Calculated properties

crystal  space group  method  mean linear thermal expansion coefficient at 300 K within the full quasi-harmonic approximation (r2SCAN) [×10⁻⁶ K⁻¹]  percentage of the positive CTE contribution offset by negative-Grüneisen modes at 300 K (r2SCAN) [%]
tetragonal SnNi2Sc2  P4/mbm  r²SCAN  13.9  0.0
rhombohedral Hf2Pa2ThP5  R-3m  r²SCAN  7.7  0.0
NaRhGeO4  P-6  r²SCAN  9.0  0.0
filled skutterudite Fe4ThP12  -  r²SCAN  7.2  0.0